First-principles data

WNiSi (Pnma, orthorhombic), (0 0 1) surface, 3.5 Å film by PBEsol -> surface energy 2.63 J/m²
ScTi3In3 (P63/m), (0001) surface, 9.4 Å film by PBEsol -> surface energy 1.33 J/m²
Ba4AgGe (C2/c), (001) surface, 6.2 Å film by r²SCAN -> surface energy 0.26 J/m²
Ti₃V (Cmcm, orthorhombic), (0 1 0) surface, 8.4 Å film by HSE06 (remark: doubtful: it includes the strain energy of another functional's geometry) -> surface energy 1.95 J/m²
CaNi₂In₂ (C2/m, monoclinic), (0 0 1) surface, 9.7 Å film by rev-vdW-DF2 (remark: doubtful: it includes the strain energy of another functional's geometry) -> surface energy 1.12 J/m²
Y₂Co₂Ga (Cmmm, orthorhombic), (1 0 0) surface, 7.4 Å film by HSE06 (remark: doubtful: it includes the strain energy of another functional's geometry) -> surface energy 1.27 J/m²
Fr₂NaInF₆ (Fm-3m, cubic), (1 1 0) surface, 12.7 Å film by SCAN+rVV10 (remark: doubtful: it includes the strain energy of another functional's geometry) -> surface energy 0.46 J/m²
ZrTiCu (I4mm, tetragonal), (1 1 0) surface, 8.6 Å film by HSE06 (remark: doubtful: it includes the strain energy of another functional's geometry) -> surface energy 2.03 J/m²
CsAgBiCl₆ (C2, monoclinic), (1 0 0) surface, 10.7 Å film by r²SCAN+rVV10 -> surface energy 0.17 J/m²
MnNiSe₂ (P-3m1, trigonal), (10-10) surface, 12.6 Å film by PBEsol -> surface energy 0.61 J/m²
YAgSe₂ (P-3m1, trigonal), (11-20) surface, 8.0 Å film by HISS (remark: doubtful: it includes the strain energy of another functional's geometry) -> surface energy 0.60 J/m²
Pd₃S (Cmcm, orthorhombic), (1 0 0) surface, 11.0 Å film by PET-OMAD-S (machine-learned potential) -> surface energy 1.47 J/m²
Hf4MoPd (P4/mmm), (110) surface, 9.4 Å film by optB88-vdW (remark: doubtful: it includes the strain energy of another functional's geometry) -> surface energy 1.93 J/m²
NbW6Mo5 (Immm), (001) surface, 20.1 Å film by PBEsol -> surface energy 3.39 J/m²
ScSH (P-6m2, hexagonal), (11-20) surface, 8.7 Å film by r²SCAN -> surface energy 1.26 J/m²
thallium chloride (Fm-3m, cubic), (0 0 1) surface, 12.7 Å film by PET-MAD-S 1.6 (machine-learned potential) -> surface energy 0.07 J/m²